Simulation summary

Crystal; Symmetry; Method; Theoretical band gap [eV]
Rh4MnCa2P3; P-4m2, no. 115; r²SCAN; 0.00